Computed values

We ran r²SCAN+rVV10 on one triplet O2 molecule in low-density SiO$_{2}$ glass (lowest-energy solute site in one amorphous cell, centred 3.25 Å from the nearest atom of the solute-free host, minimum solute–host separation r(O–O) = 3.19 Å) (remark: not checked against measurements; the glass is a bond-switching model; the search can miss sites where the gas takes an electron or reacts) and found that its solution energy (from the free gas, negative if bound) is -0.27 eV and its zero-point correction to the solution energy is 0.02 eV.

We ran RPBE on rescaled r²SCAN geometries on Br bound to the Si vacancy in TiSi$_{2}$ (space group Fddd) (5 Ti and 9 Si around Br, counting Si vacancy formation relative to pure Si, Br supplied by HBr with loss of H$_{2}$) (remark: not checked against measurements) and found that its solution energy (without zero-point energy) is 2.55 eV and its solution energy (with zero-point energy from r2SCAN) is 2.56 eV.

When one N2 molecule in organosilicate glass (SiCOH) in porous form (methyl:Si = 2:3, cell formula Si$_{27}$C$_{18}$O$_{45}$H$_{54}$) (site of lowest insertion energy in one supercell, nearest atom of the unperturbed glass 2.7 Å from its center, tightest contact N–H 2.78 Å) is calculated with r²SCAN+rVV10 (remark: not checked against measurements; the glass is a bond-switching model), the solution energy (from the free gas, negative if bound) is -0.21 eV and the zero-point correction to the solution energy is 0.02 eV.

When an excess Rh atom in non-crystalline Ta$_{39}$Al$_{14}$N$_{47}$ (largest-void insertion with ionic relaxation, mean of the per-site values) is calculated with DFT-r2SCAN (remark: not checked against measurements; a learned potential made the glass), the solution energy (against bulk Rh) is 0.69 eV.

We ran RPBE on rescaled r²SCAN geometries on S bound to the Sc vacancy in Al$_{3}$Sc (space group Pm$\bar{3}$m) (S coordinated by 4 Al and 1 Sc, vacancy formation energy included, S referenced to S$_{2}$ gas and removed Sc to elemental Sc) (remark: not checked against measurements) and found that its solution energy (without zero-point energy) is 2.08 eV and its solution energy (with zero-point energy from r2SCAN) is 2.11 eV.

We ran PBEsol on r²SCAN geometries on an interstitial metal atom, Ni, in a-SiN:H with hydrogen concentration of 20 at.% (q = -1, E$_{F}$ = E$_{g}$/2 above the VBM, average of the lowest-energy sites of all cells) (remark: not checked against measurements; the glass is a bond-switching model; the guest binds to a flaw of the glass in some cells) and found that its solution energy (against bulk Ni) is 1.90 eV and its solution energy (against a free Ni atom) is -3.56 eV.

When H bound to the Ni vacancy in NiAl (space group Pm$\bar{3}$m) (hydrogen uptake from gaseous H$_{2}$ at a site bordered by 1 Ni, counting the cost of creating the vacancy by moving one Ni to its elemental phase) is calculated with RPBE on rescaled r²SCAN geometries (remark: not checked against measurements), the solution energy (without zero-point energy) is 1.56 eV and the solution energy (with zero-point energy from r2SCAN) is 1.62 eV.

When an interstitial H atom in ZrC (space group Fm$\bar{3}$m) (energetically preferred site, H with 1 neighboring C, referenced to H$_{2}$ gas) is calculated with RPBE on rescaled r²SCAN geometries (remark: not checked against measurements), the solution energy (without zero-point energy) is 0.76 eV and the solution energy (with zero-point energy from r2SCAN) is 0.93 eV.

When a single Ge atom inserted into an organosilicate glass network (SiCOH) with a 2:3 ratio of methyl groups to Si atoms (q = +2, E$_{F}$ = E$_{g}$/2 above the VBM, average of the lowest-energy sites of all cells) is calculated with DD-PBE0 on r²SCAN geometries (remark: not checked against measurements; the glass is a bond-switching model), the solution energy (against a free Ge atom) is 0.17 eV.

When interstitial B in W (space group Im-3m) (most stable site, B next to 6 W, B taken from α-rhombohedral B) is calculated with PBEsol on rescaled r²SCAN geometries (remark: the same calculation in r2SCAN missed its lab check on heats of solution), the solution energy (without zero-point energy) is 2.18 eV.

When Ir on the Al site in TiAl$_{3}$ (space group I4/mmm) (most stable of the symmetry-inequivalent sites) is calculated with RPBE on r²SCAN geometries (remark: not checked against measurements), the solution energy (against bulk Ir and bulk Al) is -0.41 eV.

We ran DFT-r2SCAN on Ru on the Ti site in TiN (space group Fm$\bar{3}$m) (remark: not checked against measurements) and found that its solution energy (against bulk Ru and bulk Ti) is 4.96 eV.

We ran PBEsol on r²SCAN geometries on an excess Mo atom in non-crystalline Zr$_{2}$Al$_{2}$O$_{7}$ (q = +5, E$_{F}$ = E$_{g}$/2 above the VBM, average of the lowest-energy sites of all cells) (remark: not checked against measurements; a learned potential made the glass) and found that its solution energy (against bulk Mo) is 2.17 eV and its solution energy (against a free Mo atom) is -4.94 eV.

When an interstitial Ir atom in fluorinated silicate glass (SiOF) containing 7% F (defect charge 0, energetically preferred site of each cell, arithmetic mean over cells) is calculated with DFT-r2SCAN (remark: not checked against measurements; the glass is a bond-switching model), the solution energy (against bulk Ir) is 5.04 eV and the solution energy (against a free Ir atom) is -2.06 eV.

We ran optB86b-vdW on r²SCAN geometries on Sn on the Ni site in NiSi (space group Pnma) (rich limits from the elemental reference phases or the onset of spontaneous vacancy formation, neglecting secondary compound phases) (remark: not checked against measurements) and found that its solution energy (Ni-rich, Sn from bulk Sn) is 4.32 eV and its solution energy (Si-rich, Sn from bulk Sn) is 3.34 eV.

We ran HSE06 on r²SCAN geometries on an extra Ga atom in amorphous Si4O5N2 (charge +1, Fermi level at mid-gap, mean over cells' lowest sites) (remark: not checked against measurements; a learned potential made the glass) and found that its solution energy (against a free Ga atom) is -1.86 eV.

When interstitial Co in Nb2N (space group P-31m) is calculated with PBEsol on r²SCAN geometries (remark: not checked against measurements), the solution energy (against bulk Co) is 3.30 eV.

When one Ar atom in amorphous Si3N4 (at one cell's lowest site, centred 2.66 Å from the nearest atom of the undisturbed glass, closest contact Ar to N 2.79 Å) is calculated with PBE0-D3(BJ) on r²SCAN+rVV10 geometries (remark: not checked against measurements; a learned potential made the glass), the solution energy (from the free gas, negative if bound) is 0.92 eV.

When an excess Rh atom in non-crystalline Ta$_{40}$W$_{35}$Si$_{25}$ (largest-void insertion with ionic relaxation, mean of the per-site values) is calculated with PBEsol on r²SCAN geometries (remark: not checked against measurements; a learned potential made the glass; the glass settled further at some sites), the solution energy (against bulk Rh) is -0.48 eV.

When an excess Mg atom in non-crystalline Al$_{2}$SiO$_{5}$ (q = +2, E$_{F}$ = E$_{g}$/2 above the VBM, average of the lowest-energy sites of all cells) is calculated with PBEsol on r²SCAN geometries (remark: not checked against measurements; a learned potential made the glass), the solution energy (against bulk Mg) is -2.20 eV and the solution energy (against a free Mg atom) is -3.92 eV.

We ran PBEsol on r²SCAN geometries on an excess Ag atom in non-crystalline W$_{36}$Si$_{14}$N$_{50}$ (largest-void insertion with ionic relaxation, mean of the per-site values) (remark: not checked against measurements; a learned potential made the glass) and found that its solution energy (against bulk Ag) is 0.93 eV.

When Cl bound to the Ru vacancy in RuAl (space group Pm$\bar{3}$m) (Cl coordinated by 8 Al and 3 Ru, vacancy formation energy included, Cl referenced to Cl$_{2}$ gas and removed Ru to elemental Ru) is calculated with PBEsol on rescaled r²SCAN geometries (remark: not checked against measurements), the solution energy (without zero-point energy) is 2.66 eV and the solution energy (with zero-point energy from r2SCAN) is 2.67 eV.

When one He atom in phosphorus-doped oxide (PSG) with 1 P per 8 Si (Si$_{32}$P$_{4}$O$_{74}$ cell) (site of lowest insertion energy in one supercell, nearest atom of the unperturbed glass 3.04 Å from its center, tightest contact He–O 3.05 Å) is calculated with rev-vdW-DF2 on r²SCAN+rVV10 geometries (remark: not checked against measurements; the glass is a bond-switching model), the solution energy (from the free gas, negative if bound) is -0.06 eV.

We ran PBEsol on r²SCAN geometries on an excess Al atom in non-crystalline TiN (largest-void insertion with ionic relaxation, mean of the per-site values) (remark: not checked against measurements; a learned potential made the glass; the glass settled further at some sites) and found that its solution energy (against bulk Al) is 0.26 eV.

When an extra Cu atom in amorphous sp²-bonded BN (charge -1, Fermi level at mid-gap, mean over cells' lowest sites) is calculated with PBEsol on r²SCAN geometries (remark: not checked against measurements; the glass is a bond-switching model; the glass settled further in some cells), the solution energy (against bulk Cu) is 1.37 eV and the solution energy (against a free Cu atom) is -2.71 eV.

When Li on the Al site in TiAlN$_{2}$ (space group I4$_{1}$/amd) (atomically ordered alloy) is calculated with DFT-r2SCAN (remark: not checked against measurements), the solution energy (against bulk Li and bulk Al) is -0.50 eV.